Computed values

Within SG4, B_{Ge} in copper cadmium germanium sulfide (Cu2CdGeS4) in I-42m, tetragonal (1 in every 4 substituted) is found to have a substitution energy of 0.4 eV. Ti_{Sc} in ScRbGeBr6 in P312, trigonal (1 in every 6 substituted) was studied in HSE06 (remark: doubtful: it includes the strain energy of another functional's geometry), where its substitution energy equals 1.9 eV. Within r2SCAN, Cu_{Mn} in MnNa2GeO4 in Pc, monoclinic (1 in every 4 substituted) is found to have a substitution energy of 3.1 eV. Within rVV10, I_{Te} (next to 1 Sn, 1 Ti and 1 Zr) in zirconium titanium tin telluride (Zr2TiSnTe8) in P2/m, monoclinic (1 in every 16 substituted) is found to have a substitution energy of -1.0 eV. Cl_{Te} in ordered Mg0.5Hg0.5Te in I-42d, tetragonal (1 in every 20 substituted) was studied in HSE06 (remark: doubtful), where its substitution energy equals -0.2 eV. Ti substituting for Y (17-fold site) in Y3Ag3Ga8 in C2/m (1 in 6) was studied in LDA (remark: doubtful: it includes the strain energy of another functional's geometry), where its substitution energy equals 2.1 eV. Se substituting for S in RhSnS in P-1 (1 in 12) was studied in HSE06 (remark: doubtful: it includes the strain energy of another functional's geometry), where its substitution energy equals 0.1 eV. Cd substituting for In in HInO2 in P213 (1 in 8) was studied in HSE06, where its substitution energy equals 3.7 eV. Within r2SCAN, W substituting for V in ScAgV2O7 in C2 (1 in 6) is found to have a substitution energy of 1.9 eV. As_{Ta} in tantalum tetratelluride (TaTe4) in C2/c, monoclinic (1 in every 6 substituted) was studied in r2SCAN-L (remark: doubtful: it includes the strain energy of another functional's geometry), where its substitution energy equals 2.4 eV. Within LDA, Bi substituting for Ge (site 1 of 2) in Ge in P43212 (1 in 48) (remark: doubtful: it includes the strain energy of another functional's geometry) is found to have a substitution energy of 0.9 eV. Within PET-OMat-S (machine-learned potential), Cu_{Mg} in magnesium cadmium mercury telluride (MgCd2HgTe4) in Pm, monoclinic (1 in every 4 substituted) is found to have a substitution energy of 1.8 eV. Sn_{Al} (site 2 of 5) in indium aluminum arsenide (In2Al5As7) in Cm, monoclinic (1 in every 15 substituted) was studied in rev-vdW-DF2 (remark: doubtful: it includes the strain energy of another functional's geometry), where its substitution energy equals 1.6 eV. Within r2SCAN, Pt_{Ag} (site 4 of 7) in Pd-Ag compound Pd3Ag13 in Amm2, orthorhombic (1 in every 26 substituted) is found to have a substitution energy of -0.1 eV. Within BEEF-vdW, Sb_{Ge} in stannite-type CZGSe (1 in every 4 substituted) (remark: doubtful: it includes the strain energy of another functional's geometry) is found to have a substitution energy of 0.8 eV. Mo_{Zn} (site 2 of 4) in 8H-zinc(II) sulfide (1 in every 24 substituted) was studied in SevenNet-0 (machine-learned potential), where its substitution energy equals 2.3 eV. Within MS-B86bl, Zn_{Ga} in Sr-Mg-Pd-Ga compound SrMgPd2Ga in I-4m2, tetragonal (1 in every 5 substituted) (remark: doubtful: it includes the strain energy of another functional's geometry) is found to have a substitution energy of 0.5 eV. Within PBEsol, Se_{C} in niobium aluminum carbide (Nb3Al2C) in P4132, cubic (1 in every 4 substituted) is found to have a substitution energy of 1.4 eV. Cl_{O} in tetragonal spinel GeCu2O4 (1 in every 16 substituted) was studied in SevenNet-0 (machine-learned potential) (remark: doubtful: it relaxed to a cell whose proportions differ from the given one's by over 8%), where its substitution energy equals 1.2 eV. Within r2SCAN, P_{S} (next to 1 Hf) in HfBa2OS3 in Immm, orthorhombic (1 in every 15 substituted) is found to have a substitution energy of 3.1 eV. Within PET-MAD-S 1.6 (machine-learned potential), Zn_{Al} in aluminum diboride (AlB2) in P6/mmm, hexagonal (1 in every 8 substituted) is found to have a substitution energy of 0.8 eV. Within r2SCAN+rVV10+SOC, Pb_{In} (site 2 of 2) in nickel indium tin antimonide (Ni6In2SnSb) in P2, monoclinic (1 in every 6 substituted) (remark: doubtful: it includes the strain energy of another functional's geometry) is found to have a substitution energy of 0.5 eV. I substituting for Se in ZrGaSe in P4/nmm (1 in 8) was studied in SCAN (remark: doubtful: it includes the strain energy of another functional's geometry), where its substitution energy equals 1.5 eV. Within PET-OMAD-S (machine-learned potential), Sc substituting for Ti (14-fold site) in Ti10Sn7 in P-31m (1 in 20) is found to have a substitution energy of 0.0 eV. Cl_{F} in lutetium trifluoride (LuF3) in Pm-3m, cubic (1 in every 24 substituted) was studied in SevenNet-l3i5 (machine-learned potential), where its substitution energy equals 2.9 eV. Li_{Cu} in Rh-Cu-Al compound Rh4CuAl3 in Pmmm, orthorhombic (1 in every 4 substituted) was studied in MACE-MPA-0 (machine-learned potential), where its substitution energy equals -0.6 eV. Tl substituting for In (site 2 of 2) in Rb4In2S5 in P-1 (1 in 8) was studied in HSE06 (remark: doubtful: it includes the strain energy of another functional's geometry), where its substitution energy equals 1.4 eV. Within PBEsol, C substituting for N (site 1 of 3) in In2Al2N3P in Pm (1 in 12) is found to have a substitution energy of 2.0 eV. Within HSE06, vanadium substituting for Ni in CuAl2-type NiTa2 (1 in every 8 substituted) is found to have a substitution energy of 1.4 eV. Li_{Se} (site 1 of 2) in ε-gallium(II) selenide (1 in every 16 substituted) was studied in r2SCAN+D3(BJ) (remark: doubtful), where its substitution energy equals 2.4 eV. Within PBEsol, Pb_{Ga} (2-fold site) in Sc-Ni-Ga compound ScNiGa4 in P21/m, monoclinic (1 in every 16 substituted) is found to have a substitution energy of 1.2 eV. Bi substituting for Co in Heusler NbCo2Al in Fm-3m (1 in 16) was studied in SevenNet-0 (machine-learned potential), where its substitution energy equals 3.0 eV.